r2SCAN+rVV10 gives La4SnBi2Se (space group P2/m) a shortest La–Se distance of 3.19 Å, a shortest La–Sn distance of 3.20 Å and a shortest La–Bi distance of 3.27 Å.
r2SCAN with spin–orbit coupling gives Ba13P22Si6Sn8 (space group I-42m) a VB spin splitting of 0.00 meV, a valence-band spin-splitting constant of 0.07 eV Å and a spin-orbit-induced spin splitting in the conduction band of 0.00 meV.
r2SCAN+rVV10 gives KGaSb4 (space group Pnma) a band gap pressure coefficient of -8.5 meV/GPa, a computed dE_g/d ln V of 0.21 eV, a computed change in the smallest direct energy gap per unit volumetric strain of 0.21 eV and an incompressibility K of 25.0 GPa.
DFT-r2SCAN predicts that AgAuIn (space group P4/nmm) has an occupation n_5p per In atom of 2.3 and a DOS-weighted average of E − EF over occupied In 5p states of -3.71 eV.